DFT results

Ni₆SbTi (space group P4/mmm, no. 123) was studied in r²SCAN, where its V/N equals 12.0 Å3/atom.